First-principles data

[r2SCAN+rVV10] Bi3Ca3Rh2 (Cmcm): formation energy from the elements = -0.71 eV per atom
[r²SCAN] CdRh2Ti (P4/mmm): formation energy from the elements = -0.67 eV per atom